DFT results

Formula  Symmetry  System  Functional  Remark  Result
the reaction cyclo[C(CH2CH3)(SiCl3)CHCHCHCH]* → (EtCp)* + SiCl3* on Si-terminated NiSi2(111)  -  -  harmonic transition-state theory on r2SCAN+rVV10//rev-vdW-DF2  the same calculation in rev-vdW-DF2 missed its lab check on barriers  log₁₀ of the forward rate constant kf (s⁻¹) at 200 °C -2.8; log₁₀ of the forward rate constant kf (s⁻¹) at 300 °C 0.4; log₁₀ of the forward rate constant kf (s⁻¹) at 400 °C 2.6; log10 of the reverse rate coefficient in s⁻¹ per surface site at 300 °C, for unit coverages of the reacting species -9.3; log10 of the probability of reaction per surface impingement from the gas at 300 °C -9.8
gaseous CH2CN  -  name: cyanomethyl radical  ωB97M-V without VV10//ωB97X-D3(BJ)  -  net dipole moment 3.54 D
single Ru atom on suspended single-layer 1T-HfS2 with one V_S in the top face  -  where it lands from above  r2SCAN+rVV10  this method missed its lab check  height above the mid-plane of the sheet 1.80 Å
isolated neutral He–N diatomic system  -  lowest electronic state found, relative to the separate atoms  scalar-relativistic ωB97M-V  not checked against measurements  interaction potential at an internuclear distance of 1.2 Å 3.359 eV; interaction potential at an internuclear distance of 1.3 Å 3.136 eV; interaction potential at an internuclear distance of 1.4 Å 2.354 eV; interaction potential at an internuclear distance of 1.5 Å 1.661 eV; interaction potential at an internuclear distance of 1.6 Å 1.163 eV; interaction potential at an internuclear distance of 1.8 Å 0.557 eV
the gas-phase ion-pair formation e⁻ + CH2I → CH2⁺ + I⁻ + e⁻  -  -  CCSD(T)//ωB97X-D3(BJ)  not checked against measurements  Eth (thermochemical, 0 K) 10.14 eV
the reaction N2* → 2 N* on Si-terminated hexagonal MoSi2(10-11)  -  -  optB88-vdW//rev-vdW-DF2  the same calculation in rev-vdW-DF2 missed its lab check  ETS relative to the gas-phase reactant 0.51 eV
BeO  P63mc  inversion domain boundary of the type IDB* on (10-10), repeated every 30 Å  DFT (r2SCAN)  not checked against measurements  theoretical decrease in band gap 0.058 eV; valence band edge shift with respect to the perfect crystal 0.051 eV; conduction band offset relative to the perfect crystal (positive upward) -0.006 eV
diamond cubic Si  Fd-3m, cubic  interstitial phosphorus  DD-RSH-CAM  -  shortest P–Si separation, defect charge 0 2.16 Å; shortest P–Si separation, defect charge -1 2.12 Å
amorphous phase of In-Ga-Zn-O with 2:2:1 cation stoichiometry  -  O atom (of a hydroxyl; neighbours Ga at 1.83 Å (which has 4 O), In at 2.18 Å (5 O); H at 0.986 Å; 0.99 Å from the defect) at interstitial H (charge +1; as a hydroxyl; nearest metals Ga at 2.3 Å, Ga at 2.5 Å, Zn at 2.6 Å, In at 2.7 Å and Zn at 3.2 Å)  r2SCAN ΔSCF  a learned potential made the glass; without the cell's charged background, about 0.2 eV higher per unit of positive charge  XPS chemical shift ΔEb of the O 1s level relative to its mean in the defect-free film 1.47 eV
gas-phase dissociative electron attachment e⁻ + InMe2(CH2tBu) → InMe(CH2tBu) + CH3⁻  -  -  B2GP-PLYP-D3(BJ)//ωB97X-D3(BJ)  not checked against measurements  Eth (thermochemical, 0 K) 2.68 eV
InGaZnO4  P2/m  interstitial O, Ga and Zn ordered in rows, charge +1, spin 1/2, about Cs symmetry, nucleus: Ga with 5 O at 1.87 to 2.04 Å, 2.04 Å from the atom with the most spin  DD-PBE0 on HSE06 geometries  the state is in doubt; the isotropic part lacks core polarization  A_iso(⁶⁹Ga) -12.1 MHz; b(⁶⁹Ga) (axial hf term, A∥ = a + 2b) -0.23 MHz
Ge_1 on Ru(0001)  -  -  r2SCAN+rVV10  -  shortest distance to an Ru atom at the most stable adsorption site 2.44 Å; Δz from the clean surface's topmost atom, at the most stable binding site 1.82 Å; Bader charge at the preferred adsorption site 0.16 e; size of the adatom's Hirshfeld spin moment at its lowest-energy binding site 0.00 μB; hcp-hollow energy minus fcc-hollow energy -0.222 eV